First-principles data

Crystal & Case & Method & Remark & Result \\
\hline
indium zinc oxide (amorphous, 1 In per 2 Zn) & Zn atom (bonded to 4 O; to 5 O without the defect; 2.67 Å from the defect) at interstitial H (charge -1; as H on metal; nearest metals Zn at 1.7 Å, In at 2.0 Å, Zn at 2.7 Å, In at 2.8 Å and Zn at 2.9 Å) & LAK on r2SCAN geometries & such values missed their lab check; a learned potential made the glass; usually not the lowest form at this charge; includes a lasting rearrangement of the glass; the sign means little, as η is near 1 & electric quadrupole interaction constant C_Q(⁶⁷Zn) -18.5 MHz \\
amorphous Ga-Zn oxide (Ga:Zn = 2:1) & Zn atom (bonded to 4 O at 1.88 to 2.03 Å), defect-free, quenched sample 6 & LAK on r2SCAN geometries & such values missed their lab check; a learned potential made the glass & electric quadrupole interaction constant C_Q(⁶⁷Zn) -23.4 MHz \\
amorphous Ga-Zn oxide (Ga:Zn = 1:5) & Zn atom (bonded to 4 O; 2.87 Å from the defect) at interstitial H (charge -1; as H on metal; nearest metals Zn at 1.6 Å, Zn at 1.6 Å, Zn at 2.8 Å, Zn at 2.9 Å and Zn at 3.2 Å) & HSE06 on r2SCAN geometries & such values missed their lab check; a learned potential made the glass; usually not the lowest form at this charge; includes a lasting rearrangement of the glass & electric quadrupole interaction constant C_Q(⁶⁷Zn) 15.5 MHz \\
amorphous In-Zn oxide (In:Zn = 1:5) & Zn atom (bonded to 3 O at 1.89 to 1.97 Å), defect-free, quenched sample 6 & LAK on r2SCAN geometries & such values missed their lab check; a learned potential made the glass & electric quadrupole interaction constant C_Q(⁶⁷Zn) 45.6 MHz \\
indium zinc oxide (amorphous, 1 In per 3 Zn) & Zn atom (with a share of the trapped electrons; neighbours O at 1.91, 1.99 and 1.99 Å; nearest metal In at 2.62 Å; 4.74 Å from the defect) at interstitial H (charge -1; as a hydroxyl; nearest metals Zn at 2.3 Å, Zn at 2.5 Å, Zn at 2.7 Å, In at 2.7 Å and In at 2.7 Å) & DFT-r2SCAN & such values missed their lab check; a learned potential made the glass; it may ionize in a larger cell; metals trap two of the electrons, and in HSE06 such forms are almost never as stable as charge +1; the sign means little, as η is near 1 & electric quadrupole interaction constant C_Q(⁶⁷Zn) 20.9 MHz; quadrupole asymmetry parameter η 0.88 \\
amorphous Ga-Zn oxide (Ga:Zn = 1:1) & Zn atom (bonded to 4 O; 3.90 Å from the defect) at an O vacancy (charge +2; the missing O was bonded to 2 Ga and 1 Zn; nearest metals Ga at 2.0 Å, Ga at 2.1 Å, Zn at 2.1 Å, Ga at 2.2 Å and Ga at 3.2 Å) & LAK on r2SCAN geometries & such values missed their lab check; a learned potential made the glass; includes a lasting rearrangement of the glass & electric quadrupole interaction constant C_Q(⁶⁷Zn) 15.1 MHz \\
amorphous mixed oxide of indium, gallium and zinc in the atomic proportions 1:3:6 & Zn atom (bonded to 4 O; 3.46 Å from the defect) at an O vacancy (charge 0; the missing O was bonded to 2 Ga and 1 Zn; nearest metals Ga at 1.5 Å, Ga at 1.6 Å, Zn at 2.4 Å, Ga at 3.3 Å and Zn at 3.5 Å) & DFT-r2SCAN & such values missed their lab check; a learned potential made the glass & electric quadrupole interaction constant C_Q(⁶⁷Zn) 26.3 MHz; quadrupole asymmetry parameter η 0.88 \\
gallium zinc oxide (amorphous, 1 Ga per 2 Zn) & Zn atom (bonded to 5 O; 3.83 Å from the defect) at an O vacancy (charge +2; the missing O was bonded to 1 Ga and 3 Zn; nearest metals Ga at 2.1 Å, Zn at 2.3 Å, Zn at 2.4 Å, Zn at 2.5 Å and Zn at 3.2 Å) & DFT-r2SCAN & such values missed their lab check; a learned potential made the glass & electric quadrupole interaction constant C_Q(⁶⁷Zn) -24.4 MHz; quadrupole asymmetry parameter η 0.33 \\